Relaxed structures from a DFT study of Mn on In's site in InP (F-43m)

They can include metastable forms and reference structures, such as a clean host or a free molecule. Learned potentials proposed many of the starting structures, and made any amorphous part.

A periodic cell (In127MnP128, charge -1, net moment 5 μB), relaxed in HSE06:
256
Lattice="-11.8044 11.8044 11.8044 11.8044 -11.8044 11.8044 11.8044 11.8044 -11.8044" pbc="T T T"
In 11.833 8.88 -8.88
In 8.879 11.832 -8.879
P 7.379 7.38 -7.38
P 13.276 7.38 -7.38
P 10.33 10.33 -7.39
P 7.379 13.276 -7.379
In 5.905 5.905 -5.905
In 11.806 5.906 -5.906
In 8.861 8.861 -5.914
In 5.905 11.807 -5.905
P 7.377 4.427 -4.427
P 13.279 4.426 -4.427
P 4.427 7.378 -4.427
P 10.328 7.379 -4.429
P 7.379 10.328 -4.429
P 4.426 13.279 -4.427
In 5.895 2.952 -2.952
In 11.804 2.951 -2.951
In 2.952 5.896 -2.952
In 8.853 5.904 -2.954
In 14.758 5.9 -2.951
In 5.904 8.854 -2.954
In 11.806 8.854 -2.955
In 2.95 11.805 -2.951
In 8.854 11.806 -2.956
In 5.9 14.758 -2.951
In 17.717 2.943 -2.943
In 2.943 17.718 -2.943
P 7.373 1.475 -1.475
P 13.28 1.475 -1.475
P 19.194 1.474 -1.474
P 4.424 4.425 -1.472
P 10.327 4.427 -1.476
P 16.233 4.425 -1.476
P 1.475 7.373 -1.475
P 7.377 7.378 -1.475
P 13.28 7.378 -1.476
P 4.426 10.328 -1.476
P 10.329 10.329 -1.477
P 1.475 13.281 -1.475
P 7.378 13.28 -1.477
P 4.425 16.233 -1.476
P 1.474 19.194 -1.474
P 1.436 1.436 -1.436
Mn 0 0.002 0.003
In 5.887 0 0
In 11.804 0 0
In 17.721 0 0
In 2.925 2.924 -0.028
In 14.759 2.95 0.001
In 8.848 2.95 -0.001
In 0 5.886 0
In 5.898 5.899 -0.002
In 11.804 5.902 0
In 2.95 8.849 -0.001
In 8.853 8.853 -0.001
In 0 11.804 0
In 5.902 11.804 0
In 2.95 14.759 0.001
In 0 17.722 0
P 1.436 -1.436 1.436
P -1.438 1.437 1.438
P 7.373 -1.475 1.475
P 13.281 -1.475 1.475
P 19.194 -1.474 1.474
P 4.415 1.474 1.475
P 10.327 1.475 1.475
P 16.235 1.475 1.475
P 1.474 4.414 1.474
P 7.375 4.425 1.476
P 13.28 4.427 1.476
P -1.475 7.373 1.475
P 4.425 7.375 1.476
P 10.328 7.378 1.477
P 1.475 10.327 1.475
P 7.377 10.329 1.476
P -1.476 13.281 1.475
P 4.426 13.28 1.476
P 1.475 16.235 1.475
P -1.474 19.194 1.474
In 17.717 -2.943 2.943
In 2.925 -0.029 2.925
In 14.759 0.001 2.95
In -0.028 2.925 2.925
In 5.891 2.943 2.943
In 2.943 5.891 2.943
In -2.943 17.718 2.943
In 5.896 -2.952 2.952
In 11.805 -2.951 2.951
In 8.848 -0.002 2.95
In 11.803 2.951 2.951
In 17.712 2.952 2.952
In -2.952 5.895 2.952
In 8.85 5.901 2.951
In 14.755 5.904 2.954
In -0.002 8.848 2.95
In 5.9 8.851 2.951
In 11.803 8.854 2.956
In -2.951 11.805 2.951
In 2.95 11.803 2.951
In 8.854 11.803 2.956
In 0.001 14.76 2.95
In 5.904 14.755 2.954
In 2.952 17.712 2.952
P 7.377 -4.427 4.427
P 13.279 -4.427 4.427
P 4.425 -1.472 4.425
P 10.327 -1.476 4.427
P 16.233 -1.476 4.425
P 1.474 1.474 4.415
P 7.375 1.476 4.425
P 13.28 1.475 4.427
P -1.472 4.425 4.425
P 4.425 4.425 4.425
P 10.329 4.427 4.427
P 16.231 4.427 4.427
P -4.427 7.377 4.427
P 1.476 7.375 4.425
P 7.377 7.378 4.427
P 13.28 7.379 4.429
P -1.476 10.328 4.427
P 4.426 10.329 4.427
P 10.329 10.329 4.431
P -4.427 13.28 4.427
P 1.475 13.28 4.427
P 7.379 13.28 4.429
P -1.477 16.234 4.425
P 4.427 16.231 4.427
In 5.905 -5.905 5.905
In 11.806 -5.906 5.906
In 2.952 -2.952 5.896
In 8.853 -2.954 5.904
In 14.757 -2.951 5.9
In 0 0 5.887
In 5.899 -0.003 5.899
In 11.804 0 5.902
In 2.943 2.943 5.891
In -2.952 2.952 5.896
In 8.85 2.951 5.901
In 14.755 2.953 5.904
In -5.905 5.905 5.905
In -0.002 5.899 5.899
In 5.899 5.899 5.9
In 11.801 5.906 5.906
In -2.954 8.853 5.904
In 2.951 8.851 5.901
In 8.852 8.853 5.909
In -5.906 11.807 5.905
In -0.001 11.804 5.902
In 5.906 11.802 5.906
In -2.951 14.758 5.901
In 2.953 14.755 5.904
P 7.379 -7.38 7.38
P 13.276 -7.38 7.38
P 4.427 -4.427 7.378
P 10.328 -4.429 7.38
P 1.475 -1.475 7.373
P 7.378 -1.476 7.378
P 13.279 -1.477 7.378
P -1.475 1.475 7.373
P 4.425 1.476 7.376
P 10.328 1.476 7.378
P -4.427 4.427 7.377
P 1.476 4.425 7.375
P 7.377 4.427 7.378
P 13.28 4.429 7.379
P -7.38 7.379 7.38
P -1.476 7.378 7.378
P 4.427 7.378 7.378
P 10.333 7.38 7.381
P -4.43 10.328 7.379
P 1.476 10.329 7.378
P 7.38 10.333 7.381
P -7.38 13.276 7.38
P -1.477 13.28 7.378
P 4.429 13.28 7.379
In 2.95 -0.002 8.849
In -0.002 2.95 8.849
In 11.833 -8.88 8.88
In 8.861 -5.914 8.861
In 5.904 -2.954 8.854
In 11.806 -2.956 8.855
In 8.853 -0.001 8.854
In 5.9 2.951 8.851
In 11.803 2.956 8.854
In -2.954 5.904 8.853
In 2.951 5.9 8.851
In 8.852 5.909 8.853
In -5.914 8.861 8.861
In -0.001 8.853 8.854
In 5.909 8.853 8.853
In 11.776 8.881 8.881
In -8.88 11.832 8.88
In -2.956 11.806 8.855
In 2.955 11.803 8.855
In 8.881 11.777 8.881
P 10.33 -7.39 10.33
P 7.379 -4.43 10.328
P 4.426 -1.476 10.328
P 10.329 -1.477 10.329
P 1.475 1.475 10.328
P 7.378 1.476 10.329
P -1.476 4.427 10.328
P 4.427 4.427 10.33
P 10.329 4.431 10.33
P -4.43 7.379 10.328
P 1.476 7.378 10.329
P 7.38 7.381 10.333
P -7.39 10.33 10.33
P -1.478 10.329 10.329
P 4.431 10.33 10.33
P 10.37 10.37 10.37
In 8.879 -8.879 11.833
In 5.905 -5.906 11.807
In 2.95 -2.951 11.805
In 8.854 -2.956 11.806
In 0 0 11.804
In 5.902 0 11.804
In -2.951 2.951 11.805
In 2.951 2.951 11.804
In 8.854 2.956 11.803
In -5.906 5.905 11.807
In 0 5.902 11.804
In 5.906 5.906 11.802
In -8.879 8.88 11.833
In -2.956 8.854 11.806
In 2.955 8.854 11.803
In 8.881 8.881 11.776
P 7.379 -7.38 13.277
P 4.426 -4.427 13.28
P 1.475 -1.475 13.281
P 7.377 -1.477 13.28
P -1.476 1.475 13.281
P 4.426 1.476 13.281
P -4.427 4.426 13.28
P 1.475 4.426 13.281
P 7.379 4.429 13.281
P -7.38 7.379 13.277
P -1.477 7.377 13.28
P 4.429 7.379 13.281
In 5.9 -2.951 14.758
In 2.95 0.001 14.76
In 0.001 2.95 14.76
In 5.904 2.954 14.755
In -2.951 5.9 14.758
In 2.953 5.904 14.755
P 4.425 -1.476 16.234
P 1.475 1.475 16.235
P -1.477 4.425 16.234
P 4.427 4.427 16.231
In 2.943 -2.943 17.718
In 0 0 17.722
In -2.943 2.943 17.718
In 2.952 2.952 17.713
P 1.474 -1.474 19.194
P -1.474 1.474 19.194

A periodic cell (In127MnP128, charge -1, net moment 5 μB), relaxed in DD-r2SCAN (10.3% exact exchange):
256
Lattice="-11.784 11.784 11.784 11.784 -11.784 11.784 11.784 11.784 -11.784" pbc="T T T"
In 11.812 8.866 -8.866
In 8.866 11.812 -8.866
P 7.366 7.367 -7.366
P 13.252 7.368 -7.368
P 10.312 10.312 -7.377
P 7.367 13.253 -7.368
In 5.894 5.895 -5.894
In 11.786 5.896 -5.896
In 8.845 8.846 -5.903
In 5.895 11.786 -5.896
P 7.364 4.419 -4.419
P 13.256 4.419 -4.419
P 4.418 7.364 -4.419
P 10.309 7.367 -4.421
P 7.366 10.31 -4.421
P 4.419 13.256 -4.419
In 11.785 8.839 -2.95
In 8.839 11.785 -2.95
In 5.885 2.947 -2.946
In 11.784 2.946 -2.945
In 17.687 2.938 -2.938
In 2.946 5.885 -2.946
In 8.838 5.894 -2.948
In 14.732 5.89 -2.946
In 5.893 8.838 -2.948
In 2.945 11.784 -2.946
In 5.89 14.732 -2.946
In 2.938 17.687 -2.938
P 7.36 1.472 -1.472
P 13.258 1.473 -1.472
P 19.16 1.472 -1.471
P 4.415 4.416 -1.468
P 10.309 4.419 -1.473
P 16.205 4.417 -1.474
P 1.472 7.36 -1.472
P 7.364 7.365 -1.472
P 13.256 7.365 -1.474
P 4.418 10.31 -1.473
P 10.311 10.311 -1.474
P 1.472 13.258 -1.472
P 7.365 13.257 -1.474
P 4.417 16.205 -1.474
P 1.471 19.161 -1.471
P 1.428 1.429 -1.428
Mn 0 0 0.001
In 5.876 0 0
In 11.783 0 0
In 17.691 0 0
In 2.917 2.918 -0.028
In 8.833 2.945 -0.001
In 14.734 2.945 0.002
In -0.001 5.877 0
In 5.888 5.888 -0.002
In 11.783 5.892 0
In 2.944 8.834 -0.001
In 8.838 8.838 0
In -0.001 11.784 0
In 5.891 11.784 0
In 2.944 14.734 0.002
In 0 17.691 0
P 1.428 -1.428 1.429
P -1.429 1.429 1.429
P 7.36 -1.472 1.473
P 13.258 -1.473 1.473
P 19.161 -1.472 1.472
P 4.406 1.472 1.472
P 10.309 1.473 1.473
P 16.207 1.472 1.473
P 1.471 4.407 1.472
P 7.362 4.418 1.474
P 13.257 4.419 1.473
P -1.473 7.36 1.473
P 4.417 7.363 1.474
P 10.31 7.365 1.474
P 1.472 10.31 1.473
P 7.364 10.311 1.474
P -1.473 13.258 1.473
P 4.418 13.258 1.473
P 1.472 16.207 1.473
P -1.472 19.161 1.472
In 5.885 -2.947 2.947
In 11.784 -2.946 2.946
In 17.687 -2.938 2.938
In 2.917 -0.028 2.918
In 8.833 -0.001 2.945
In 14.734 0.002 2.945
In -0.029 2.918 2.918
In 5.88 2.938 2.939
In 11.783 2.946 2.946
In 17.682 2.947 2.947
In -2.947 5.885 2.947
In 2.938 5.881 2.939
In 8.835 5.89 2.946
In 14.729 5.894 2.949
In -0.002 8.834 2.945
In 5.89 8.836 2.946
In -2.946 11.784 2.946
In 2.945 11.783 2.946
In 0.001 14.734 2.945
In 5.893 14.73 2.949
In -2.939 17.687 2.938
In 2.946 17.683 2.947
In 11.782 8.839 2.951
In 8.839 11.783 2.951
P 7.364 -4.419 4.419
P 13.256 -4.419 4.42
P 4.415 -1.469 4.416
P 10.309 -1.473 4.419
P 16.205 -1.474 4.418
P 1.471 1.472 4.407
P 7.362 1.474 4.418
P 13.257 1.473 4.419
P -1.469 4.416 4.416
P 4.417 4.417 4.418
P 10.311 4.419 4.42
P 16.203 4.419 4.419
P -4.42 7.364 4.419
P 1.473 7.363 4.418
P 7.365 7.365 4.42
P 13.257 7.367 4.422
P -1.474 10.31 4.419
P 4.419 10.312 4.42
P 10.311 10.312 4.424
P -4.42 13.256 4.42
P 1.472 13.258 4.419
P 7.366 13.258 4.422
P -1.474 16.205 4.418
P 4.418 16.203 4.419
In 5.894 -5.895 5.895
In 11.786 -5.896 5.896
In 2.946 -2.947 5.886
In 8.838 -2.948 5.894
In 14.732 -2.946 5.891
In -0.001 0 5.877
In 5.888 -0.002 5.889
In 11.783 0 5.892
In -2.947 2.947 5.886
In 2.938 2.938 5.881
In 8.835 2.946 5.891
In 14.729 2.949 5.894
In -5.895 5.895 5.895
In -0.003 5.888 5.889
In 5.889 5.89 5.89
In 11.781 5.896 5.896
In -2.949 8.838 5.894
In 2.945 8.836 5.891
In 8.837 8.837 5.899
In -5.897 11.786 5.896
In -0.001 11.784 5.892
In 5.895 11.782 5.896
In -2.947 14.732 5.891
In 2.948 14.73 5.894
P 7.366 -7.367 7.367
P 13.252 -7.368 7.368
P 4.418 -4.419 7.365
P 10.309 -4.421 7.367
P 1.472 -1.472 7.361
P 7.364 -1.472 7.365
P 13.256 -1.474 7.365
P -1.473 1.472 7.361
P 4.417 1.474 7.363
P 10.31 1.474 7.366
P -4.42 4.419 7.365
P 1.474 4.418 7.363
P 7.365 4.42 7.365
P 13.257 4.421 7.367
P -7.367 7.367 7.367
P -1.473 7.365 7.365
P 4.419 7.365 7.366
P 10.315 7.368 7.369
P -4.422 10.31 7.367
P 1.473 10.311 7.365
P 7.368 10.315 7.369
P -7.369 13.253 7.368
P -1.475 13.257 7.365
P 4.421 13.258 7.367
In 8.845 -5.904 8.846
In 11.785 -2.951 8.839
In 5.893 -2.948 8.838
In 2.944 -0.001 8.834
In 8.838 -0.001 8.839
In -0.002 2.945 8.834
In 5.89 2.946 8.836
In 11.782 2.95 8.839
In -2.949 5.894 8.839
In 2.945 5.89 8.836
In 8.837 5.899 8.838
In -5.904 8.846 8.846
In -0.001 8.838 8.839
In 5.898 8.837 8.838
In -2.951 11.785 8.839
In 2.95 11.783 8.839
In 11.812 -8.866 8.867
In 11.755 8.866 8.867
In -8.867 11.812 8.867
In 8.866 11.756 8.867
P 10.312 -7.377 10.313
P 7.366 -4.422 10.31
P 4.418 -1.473 10.31
P 10.311 -1.474 10.312
P 1.472 1.473 10.31
P 7.364 1.474 10.311
P -1.474 4.419 10.31
P 4.419 4.419 10.312
P 10.311 4.424 10.312
P -4.422 7.367 10.31
P 1.473 7.365 10.311
P 7.368 7.368 10.316
P -7.378 10.312 10.313
P -1.475 10.311 10.312
P 4.423 10.312 10.312
P 10.355 10.356 10.356
In 8.866 -8.866 11.813
In 5.895 -5.896 11.787
In 8.839 -2.951 11.786
In 2.945 -2.946 11.785
In -0.001 0 11.784
In 5.891 0 11.784
In -2.946 2.946 11.785
In 2.945 2.946 11.784
In 8.839 2.95 11.783
In -5.896 5.896 11.787
In -0.001 5.892 11.784
In 5.896 5.896 11.782
In -2.951 8.839 11.786
In 2.95 8.839 11.783
In -8.867 8.866 11.813
In 8.866 8.867 11.756
P 7.367 -7.368 13.253
P 4.419 -4.419 13.257
P 1.472 -1.473 13.259
P 7.364 -1.474 13.257
P -1.473 1.473 13.259
P 4.418 1.473 13.258
P -4.42 4.419 13.257
P 1.472 4.419 13.258
P 7.366 4.421 13.258
P -7.369 7.368 13.253
P -1.475 7.365 13.257
P 4.421 7.367 13.258
In 5.89 -2.946 14.733
In 2.944 0.001 14.735
In 0.001 2.945 14.735
In 5.893 2.949 14.73
In -2.946 5.89 14.733
In 2.948 5.894 14.73
P 4.417 -1.474 16.206
P 1.472 1.472 16.208
P -1.475 4.417 16.206
P 4.418 4.419 16.204
In 2.937 -2.938 17.688
In -0.001 0 17.692
In -2.939 2.938 17.688
In 2.946 2.947 17.683
P 1.471 -1.472 19.161
P -1.472 1.472 19.162

A periodic cell (In127MnP128, net moment 4 μB), relaxed in r2SCAN:
256
Lattice="-11.8135 11.8135 11.8135 11.8135 -11.8135 11.8135 11.8135 11.8135 -11.8135" pbc="T T T"
P 10.39 13.172 -10.391
In 11.825 8.924 -8.89
In 8.859 11.826 -8.86
P 7.381 7.389 -7.382
P 13.283 7.415 -7.402
P 10.33 10.345 -7.377
P 7.375 13.289 -7.376
In 5.906 5.907 -5.906
In 11.813 5.927 -5.92
In 8.857 8.864 -5.903
In 5.9 11.812 -5.9
In 8.858 14.764 -5.905
P 7.384 4.43 -4.431
P 13.287 4.442 -4.44
P 4.424 7.373 -4.424
P 10.335 7.387 -4.428
P 7.377 10.335 -4.423
P 4.424 13.293 -4.425
P 10.334 13.289 -4.424
In 11.813 2.959 -2.961
In 8.859 5.906 -2.953
In 14.766 5.907 -2.954
In 2.948 5.887 -2.948
In 5.9 8.854 -2.949
In 11.813 8.862 -2.95
In 2.949 11.814 -2.949
In 8.854 11.814 -2.949
In 5.9 14.774 -2.95
In 2.944 17.745 -2.945
P 4.411 4.399 -1.47
P 10.338 4.43 -1.478
P 16.241 4.426 -1.477
P 1.473 7.369 -1.474
P 7.373 7.372 -1.474
P 13.291 7.383 -1.475
P 4.424 10.333 -1.474
P 10.332 10.335 -1.474
P 1.474 13.295 -1.475
P 7.376 13.293 -1.474
P 4.422 16.257 -1.476
P 1.47 19.233 -1.471
Mn 0 -0.001 0
In 5.911 0 0
In 11.813 0 0
In 17.714 0 0
In 2.923 2.89 -0.01
In 20.703 2.89 0.011
In 8.863 2.952 0
In 14.763 2.951 0
In 0 5.882 0
In 5.893 5.887 0.001
In 11.813 5.907 0
In 17.733 5.887 0
In 2.948 8.851 0
In 8.852 8.855 0
In -0.001 11.814 0
In 5.9 11.814 0
In 2.948 14.776 0.001
In 8.852 14.772 0.001
In -0.001 17.746 0
P 1.424 -1.357 1.424
P 7.389 -1.476 1.479
P 13.287 -1.478 1.481
P 19.19 -1.469 1.483
P 4.437 1.469 1.484
P 10.339 1.478 1.481
P 16.237 1.476 1.479
P 1.47 4.395 1.471
P 7.385 4.426 1.478
P 13.288 4.43 1.478
P 19.215 4.398 1.47
P -1.474 7.369 1.474
P 4.422 7.37 1.476
P 10.335 7.383 1.475
P 1.474 10.333 1.475
P 7.376 10.334 1.475
P -1.475 13.295 1.475
P 4.424 13.294 1.474
P 10.332 13.292 1.474
P 1.473 16.258 1.474
P -1.472 19.233 1.471
In -0.012 2.89 2.924
In -2.949 5.887 2.949
In 2.945 5.883 2.946
In -0.001 8.851 2.949
In -2.95 11.814 2.949
In 2.949 11.814 2.949
In 8.854 11.813 2.95
In 0 14.776 2.949
In 5.9 14.773 2.95
In -2.946 17.745 2.945
In 2.948 17.739 2.949
In 5.908 -2.95 2.955
In 11.813 -2.959 2.961
In 17.716 -2.949 2.956
In 2.955 -0.013 2.955
In 8.863 -0.001 2.959
In 14.762 0.001 2.959
In 5.91 2.949 2.956
In 11.812 2.959 2.961
In 17.719 2.95 2.955
In 8.86 5.907 2.954
In 14.767 5.906 2.953
In 5.9 8.853 2.95
In 11.813 8.862 2.95
P 7.384 -4.43 4.431
P 13.287 -4.442 4.44
P 4.438 -1.476 4.439
P 10.338 -1.48 4.437
P 16.236 -1.479 4.437
P 1.483 1.469 4.437
P 7.39 1.479 4.437
P 13.288 1.48 4.437
P -1.471 4.398 4.412
P 4.431 4.425 4.432
P 10.339 4.442 4.44
P 16.242 4.43 4.431
P -4.425 7.373 4.424
P 1.475 7.37 4.423
P 7.382 7.383 4.429
P 13.291 7.387 4.428
P -1.475 10.333 4.425
P 4.424 10.334 4.424
P 10.334 10.338 4.424
P -4.425 13.293 4.425
P 1.474 13.294 4.425
P 7.376 13.292 4.424
P -1.477 16.257 4.423
P 4.424 16.254 4.424
In 5.906 -5.907 5.907
In 2.954 -2.951 5.908
In 8.863 -2.96 5.913
In 14.762 -2.96 5.913
In 0 0 5.912
In 5.913 0.001 5.914
In 11.813 0 5.913
In 2.955 2.949 5.91
In 8.864 2.96 5.913
In 14.763 2.96 5.913
In -5.907 5.907 5.907
In 0 5.887 5.893
In 5.906 5.907 5.907
In 11.813 5.927 5.92
In -2.95 8.854 5.901
In 2.949 8.853 5.901
In 8.858 8.863 5.905
In -5.901 11.812 5.9
In -0.001 11.814 5.9
In 5.899 11.815 5.9
In -2.951 14.774 5.901
In 2.949 14.773 5.9
In 8.857 14.763 5.903
P 4.431 -4.43 7.385
P 10.337 -4.443 7.391
P 1.479 -1.476 7.389
P 7.389 -1.48 7.389
P 13.287 -1.48 7.389
P 4.436 1.479 7.39
P 10.339 1.481 7.389
P -4.432 4.43 7.385
P 1.477 4.426 7.386
P 7.389 4.441 7.389
P 13.289 4.444 7.391
P -7.382 7.389 7.382
P -1.474 7.372 7.373
P 4.428 7.383 7.382
P 10.342 7.415 7.402
P -4.424 10.335 7.377
P 1.474 10.334 7.377
P 7.374 10.338 7.375
P -7.376 13.289 7.376
P -1.475 13.293 7.377
P 4.423 13.292 7.377
P 10.329 13.283 7.377
P 7.381 16.238 7.382
In 8.868 -5.931 8.868
In 5.913 -2.96 8.864
In 11.813 -2.963 8.865
In 2.958 -0.001 8.864
In 8.864 0 8.864
In -0.001 2.951 8.864
In 5.912 2.96 8.864
In 11.812 2.963 8.865
In -2.954 5.906 8.86
In 2.953 5.907 8.861
In 8.864 5.926 8.865
In -5.904 8.864 8.858
In -0.001 8.854 8.853
In 5.905 8.863 8.859
In 11.801 8.923 8.89
In -8.86 11.826 8.86
In -2.95 11.814 8.855
In 2.949 11.813 8.855
In 8.858 11.8 8.858
In -5.906 14.764 8.859
In 5.902 14.763 8.858
P 10.342 -7.419 10.343
P 7.39 -4.443 10.338
P 4.437 -1.48 10.339
P 10.338 -1.481 10.339
P 1.481 1.478 10.34
P 7.388 1.481 10.339
P -1.479 4.43 10.338
P 4.439 4.442 10.34
P 10.339 4.444 10.34
P -4.429 7.387 10.336
P 1.474 7.383 10.336
P 7.401 7.415 10.343
P -7.377 10.345 10.33
P -1.474 10.335 10.332
P 4.424 10.338 10.334
P -4.425 13.289 10.334
P 1.473 13.292 10.332
P 7.376 13.282 10.33
P 10.389 10.456 10.39
P -10.392 13.172 10.391
In 2.961 -2.959 11.814
In 8.864 -2.963 11.814
In -0.001 0 11.814
In 5.913 0 11.814
In 2.96 2.959 11.813
In 8.864 2.963 11.813
In -5.921 5.927 11.813
In -0.001 5.907 11.814
In 5.919 5.927 11.814
In -8.89 8.923 11.825
In -2.951 8.862 11.814
In 2.949 8.862 11.813
In 8.889 8.924 11.802
P 4.44 -4.442 13.287
P 1.481 -1.478 13.287
P 7.388 -1.481 13.288
P 4.436 1.48 13.288
P -4.441 4.442 13.287
P 1.477 4.43 13.289
P 7.39 4.443 13.29
P -7.402 7.415 13.284
P -1.476 7.383 13.291
P 4.427 7.387 13.291
In 5.912 -2.96 14.763
In 2.958 0.001 14.763
In 0 2.951 14.764
In 5.912 2.96 14.764
In -2.955 5.907 14.767
In 2.952 5.906 14.768
P 4.436 -1.479 16.237
P 1.479 1.476 16.238
P -1.478 4.426 16.241
P 4.43 4.43 16.243
In 2.955 -2.949 17.717
In -0.001 0 17.715
In 2.954 2.95 17.719
In -0.001 5.887 17.734
P 1.482 -1.469 19.19
P 1.469 4.398 19.216
In 0.01 2.89 20.704
